Simulation summary

sodium metaborate (I$\bar{4}$2d, no. 122), gap: G0W0
functional: the Bethe-Salpeter equation (on r²SCAN's bands)
BSE binding energy of the lowest singlet exciton: 1.002 eV
energy offset ΔE of the lowest optically bright exciton from the lowest singlet state: 0.000 meV
total oscillator strength of the lowest bright exciton: 0.18 per nm³
oscillator strength of the first bright exciton along its strongest polarization direction: 0.3 per nm³
exciton singlet–triplet splitting: 170.0 meV

Mg2Zn2Ta2O9 (P-3c1), gap: G0W0
functional: the Bethe-Salpeter equation (on r²SCAN's bands)
BSE binding energy of the lowest singlet exciton: 0.443 eV
energy offset ΔE of the lowest optically bright exciton from the lowest singlet state: 0.000 meV
splitting between the lowest singlet and the first non-dark singlet: 0.000 meV
total oscillator strength of the lowest bright exciton: 0.66 per nm³
oscillator strength of the first bright exciton along its strongest polarization direction: 1.0 per nm³
exciton singlet–triplet splitting: 61.5 meV

molybdenum dichloride dioxide (Cmc2$_1$, no. 36)
functional: the Bethe-Salpeter equation (on r²SCAN's bands)
BSE binding energy of the lowest singlet exciton: 1.166 eV
energy offset ΔE of the lowest optically bright exciton from the lowest singlet state: 454 meV
total oscillator strength of the lowest bright exciton: 0.23 per nm³
oscillator strength of the first bright exciton along its strongest polarization direction: 0.7 per nm³
exciton singlet–triplet splitting: 471.6 meV

SrCu$_2$CdCl$_6$ (P312, no. 149)
functional: the Bethe-Salpeter equation (on r²SCAN's bands)
BSE binding energy of the lowest singlet exciton: 0.600 eV
energy offset ΔE of the lowest optically bright exciton from the lowest singlet state: 57 meV
total oscillator strength of the lowest bright exciton: 0.58 per nm³
oscillator strength of the first bright exciton along its strongest polarization direction: 0.9 per nm³
exciton singlet–triplet splitting: 251.8 meV

Na$_2$SnTeO$_6$ (P2$_1$/c, no. 14)
functional: the Bethe-Salpeter equation (on r²SCAN's bands)
BSE binding energy of the lowest singlet exciton: 0.385 eV
splitting between the lowest singlet and the first non-dark singlet: 385 meV
exciton singlet–triplet splitting: 83.2 meV

K5(CN2)2(N3) (I4/mmm)
functional: the Bethe-Salpeter equation (on r²SCAN's bands)
BSE binding energy of the lowest singlet exciton: 1.621 eV
energy of the first bright exciton relative to the lowest singlet: 739 meV
total oscillator strength of the lowest bright exciton: 0.16 per nm³
oscillator strength of the first bright exciton along its strongest polarization direction: 0.5 per nm³
exciton singlet–triplet splitting: 1145.1 meV

hexagonal ammonium fluoride
functional: the Bethe-Salpeter equation (on r²SCAN's bands)
BSE binding energy of the lowest singlet exciton: 2.111 eV
energy offset ΔE of the lowest optically bright exciton from the lowest singlet state: 116 meV
total oscillator strength of the lowest bright exciton: 1.99 per nm³
exciton singlet–triplet splitting: 196.8 meV

double perovskite Cs2NaScCl6 (Fm-3m)
functional: the Bethe-Salpeter equation (on r²SCAN's bands)
BSE binding energy of the lowest singlet exciton: 1.919 eV
energy offset ΔE of the lowest optically bright exciton from the lowest singlet state: 404 meV
total oscillator strength of the lowest bright exciton: 1.33 per nm³
exciton singlet–triplet splitting: 130.7 meV

Cs$_3$MgH$_4$F (I4/mcm, no. 140)
functional: the Bethe-Salpeter equation (on r²SCAN's bands)
BSE binding energy of the lowest singlet exciton: 0.882 eV
energy offset ΔE of the lowest optically bright exciton from the lowest singlet state: 0.000 meV
total oscillator strength of the lowest bright exciton: 1.21 per nm³
oscillator strength of the first bright exciton along its strongest polarization direction: 1.8 per nm³
exciton singlet–triplet splitting: 421.7 meV

Cu$_2$NbCl$_7$ (P1, no. 1)
functional: the Bethe-Salpeter equation (on r²SCAN's bands)
BSE binding energy of the lowest singlet exciton: 0.249 eV
energy offset ΔE of the lowest optically bright exciton from the lowest singlet state: 0.000 meV
total oscillator strength of the lowest bright exciton: 0.69 per nm³
exciton singlet–triplet splitting: 80.2 meV

HfBr$_2$F$_2$ (I4/mmm, no. 139)
functional: the Bethe-Salpeter equation (on r²SCAN's bands)
BSE binding energy of the lowest singlet exciton: 1.255 eV
energy offset ΔE of the lowest optically bright exciton from the lowest singlet state: 504 meV
total oscillator strength of the lowest bright exciton: 0.54 per nm³
exciton singlet–triplet splitting: 260.5 meV

cadmium chromate (Cmcm, no. 63)
functional: the Bethe-Salpeter equation (on r²SCAN's bands)
BSE binding energy of the lowest singlet exciton: 1.248 eV
energy offset ΔE of the lowest optically bright exciton from the lowest singlet state: 316 meV
total oscillator strength of the lowest bright exciton: 0.39 per nm³
exciton singlet–triplet splitting: 459.2 meV

ScI3 (R-3), gap: HSE06
functional: the Bethe-Salpeter equation (on r²SCAN's bands)
BSE binding energy of the lowest singlet exciton: 0.710 eV
energy offset ΔE of the lowest optically bright exciton from the lowest singlet state: 47 meV
total oscillator strength of the lowest bright exciton: 0.59 per nm³
oscillator strength of the first bright exciton along its strongest polarization direction: 0.9 per nm³
exciton singlet–triplet splitting: 27.1 meV

Na$_3$VO$_3$S (R3c, no. 161), gap: G0W0
functional: the Bethe-Salpeter equation (on r²SCAN's bands)
BSE binding energy of the lowest singlet exciton: 2.234 eV
energy of the first bright exciton relative to the lowest singlet: 385 meV
total oscillator strength of the lowest bright exciton: 1.07 per nm³
oscillator strength of the first bright exciton along its strongest polarization direction: 3.2 per nm³
exciton singlet–triplet splitting: 298.3 meV

SbS3F5 (P1)
functional: the Bethe-Salpeter equation (on r²SCAN's bands)
BSE binding energy of the lowest singlet exciton: 0.591 eV
exciton singlet–triplet splitting: 8.3 meV

calcium titanium silicate (C2/c, no. 15)
functional: the Bethe-Salpeter equation (on r²SCAN's bands)
BSE binding energy of the lowest singlet exciton: 1.160 eV
energy offset ΔE of the lowest optically bright exciton from the lowest singlet state: 0.000 meV
splitting between the lowest singlet and the first non-dark singlet: 0.000 meV
total oscillator strength of the lowest bright exciton: 1.84 per nm³
oscillator strength of the first bright exciton along its strongest polarization direction: 5.5 per nm³
exciton singlet–triplet splitting: 173.8 meV

BaSrHfTiO$_6$ (P4mm, no. 99)
functional: the Bethe-Salpeter equation (on r²SCAN's bands)
BSE binding energy of the lowest singlet exciton: 0.339 eV
energy offset ΔE of the lowest optically bright exciton from the lowest singlet state: 0.000 meV
total oscillator strength of the lowest bright exciton: 0.57 per nm³
oscillator strength of the first bright exciton along its strongest polarization direction: 0.8 per nm³
exciton singlet–triplet splitting: 18.3 meV

AgRh(CO$_3$)$_2$ (P6$_3$/m, no. 176)
functional: the Bethe-Salpeter equation (on r²SCAN's bands)
BSE binding energy of the lowest singlet exciton: 1.374 eV
energy offset ΔE of the lowest optically bright exciton from the lowest singlet state: 945 meV
splitting between the lowest singlet and the first non-dark singlet: 945 meV
total oscillator strength of the lowest bright exciton: 0.46 per nm³
oscillator strength of the first bright exciton along its strongest polarization direction: 0.7 per nm³
exciton singlet–triplet splitting: 485.4 meV

Ba$_2$YPaO$_6$ (Fm$\bar{3}$m, no. 225), gap: HSE06
functional: the Bethe-Salpeter equation (on r²SCAN's bands)
BSE binding energy of the lowest singlet exciton: 1.417 eV
exciton singlet–triplet splitting: 304.4 meV

sinoite (disilicon dinitride oxide)
functional: the Bethe-Salpeter equation (on r²SCAN's bands)
BSE binding energy of the lowest singlet exciton: 0.564 eV
exciton singlet–triplet splitting: 122.1 meV

KNa$_4$Cl$_5$ (I4/m, no. 87)
functional: the Bethe-Salpeter equation (on r²SCAN's bands)
BSE binding energy of the lowest singlet exciton: 1.026 eV
energy offset ΔE of the lowest optically bright exciton from the lowest singlet state: 0.000 meV
splitting between the lowest singlet and the first non-dark singlet: 0.000 meV
total oscillator strength of the lowest bright exciton: 4.08 per nm³
oscillator strength of the first bright exciton along its strongest polarization direction: 12.2 per nm³
exciton singlet–triplet splitting: 138.4 meV

cubic antimony trioxide
functional: the Bethe-Salpeter equation (on r²SCAN's bands)
BSE binding energy of the lowest singlet exciton: 0.422 eV
energy offset ΔE of the lowest optically bright exciton from the lowest singlet state: 34 meV
splitting between the lowest singlet and the first non-dark singlet: 34 meV
total oscillator strength of the lowest bright exciton: 5.66 per nm³
oscillator strength of the first bright exciton along its strongest polarization direction: 5.7 per nm³
exciton singlet–triplet splitting: 409.3 meV

Na2CoAlO4 (P2/m)
functional: the Bethe-Salpeter equation (on r²SCAN's bands)
BSE binding energy of the lowest singlet exciton: 2.163 eV
energy offset ΔE of the lowest optically bright exciton from the lowest singlet state: 1486 meV
splitting between the lowest singlet and the first non-dark singlet: 1478 meV
exciton singlet–triplet splitting: 714.8 meV

SrAlSnTaO$_6$ (R3m, no. 160)
functional: the Bethe-Salpeter equation (on r²SCAN's bands)
BSE binding energy of the lowest singlet exciton: 0.332 eV
energy offset ΔE of the lowest optically bright exciton from the lowest singlet state: 0.000 meV
total oscillator strength of the lowest bright exciton: 0.55 per nm³
oscillator strength of the first bright exciton along its strongest polarization direction: 0.8 per nm³